First-principles data

1. Al3Pt4PdY2 in P-4m2, No. 115: DFT (r2SCAN) width of the energy range where the principal components of Re ε differ in sign 0.00 eV, absorptive part ε_2 of the interband dielectric function averaged from 800 to 2500 nm 42
2. Ga2Ag3La3 in Cmcm, No. 63: DFT (r2SCAN) width of the energy range where the principal components of Re ε differ in sign 0.00 eV, absorptive part ε_2 of the interband dielectric function averaged from 800 to 2500 nm 42